When the (110) surface of Mn3Al (Fm-3m) (6.1 Å film) is calculated with SevenNet-l3i5 (machine-learned potential) (remark: not the ground state), the surface energy is 1.81 J/m2.
When ordered Ta₀.₅Nb₀.₅C (101̄0) (R3̄m, No. 166) (film thickness 5.5 Å) is calculated with vdW-DF-cx (remark: doubtful: it includes the strain energy of another functional's geometry), the surface energy is 3.79 J/m2.